Relaxed structures from a DFT study of the aqueous cleavage of the Si-Si bond of SiH2(SiH3)-SiH3 (a cluster model of silicon) by HF; 4 further explicit waters

They can include metastable forms and fragments. Learned potentials proposed many of the starting structures.

The reactants' complex (1 F, 17 H, 4 O and 3 Si atoms, singlet), relaxed in B3LYP-D4 in a continuum of water:
25
pbc="F F F"
Si -1.409 -2.71 0.223
Si -1.461 -0.54 1.116
Si 0.214 -0.277 2.739
F -0.95 1.779 -2.661
O -0.142 3.137 -0.411
O -0.192 -0.501 -2.595
O 1.896 -0.67 -0.973
O 2.194 1.798 0.113
H -0.046 -3.033 -0.271
H -1.767 -3.695 1.278
H -2.37 -2.858 -0.902
H -2.79 -0.3 1.746
H -1.282 0.461 0.035
H 0.351 1.146 3.15
H -0.118 -1.085 3.943
H 1.524 -0.743 2.213
H 0.598 -0.588 -1.979
H -0.802 2.965 0.278
H -0.482 2.667 -1.202
H -0.618 0.803 -2.643
H 0.117 -0.792 -3.467
H 1.778 -1.328 -0.271
H 2.01 0.199 -0.507
H 1.349 2.299 -0.011
H 2.397 1.865 1.058

The products' complex (1 F, 17 H, 4 O and 3 Si atoms, singlet), relaxed in B3LYP-D4 in a continuum of water:
25
pbc="F F F"
Si 1.625 -1.069 0.17
Si 0.761 -0.247 2.191
Si 1.633 3.224 0.328
F 2.099 0.21 3.07
O -1.361 -0.962 0.933
O -1.627 -2.875 -1.064
O -1.64 -0.825 -2.903
O -2.026 0.951 -0.844
H 3.098 -0.871 0.113
H 1.348 -2.524 0.044
H 1.012 -0.367 -0.985
H 0.133 -1.243 3.085
H 0.004 1.02 2.103
H 2.459 1.997 0.439
H 1.344 3.749 1.684
H 0.361 2.898 -0.361
H -1.339 1.636 -0.853
H -2.06 -1.05 1.6
H -1.578 -1.623 -2.321
H -1.51 -2.291 -0.278
H -0.839 -3.439 -1.077
H -0.763 -0.74 -3.307
H 2.372 4.244 -0.456
H -1.646 -0.21 0.345
H -1.859 0.405 -1.655

An intermediate (1 F, 17 H, 4 O and 3 Si atoms, singlet), relaxed in B3LYP-D4 in a continuum of water:
25
pbc="F F F"
Si 0.16 2.137 -0.4
Si -1.309 1.062 -1.875
Si -0.936 -1.167 -2.498
F -2.4 0.468 -0.353
O 1.445 0.761 3.358
O 2.392 -1.072 -0.247
O 0.878 -1.268 1.849
O -1.591 -1.25 1.368
H 0.141 3.613 -0.628
H 1.564 1.708 -0.683
H -0.063 1.931 1.06
H -2.554 1.754 -2.315
H -0.463 1.556 -3.092
H -1.47 -2.226 -1.594
H -1.514 -1.429 -3.849
H 0.531 -1.418 -2.628
H -0.14 -1.247 1.607
H 0.961 1.541 3.04
H 1.156 0.643 4.278
H 2.063 -1.59 -1
H 2.391 -0.152 -0.563
H 1.439 -1.186 1.004
H 1.086 -0.471 2.447
H -1.87 -2.115 1.029
H -1.898 -0.581 0.686
